Computed values

Formula & Space group & Method & Rashba character of the spin texture around the conduction band minimum in r²SCAN [%] & Fraction of the CBM spin texture along a single axis (r2SCAN) [%] & Overall proportion of CBM spin polarization along one axis from r2SCAN [%] & r2SCAN VBM valley splitting [meV] \\
\hline
ordered CdSe0.8S0.2 & P3m1 & r2SCAN with spin-orbit coupling & 100 & 50 & 50 & 0.000 \\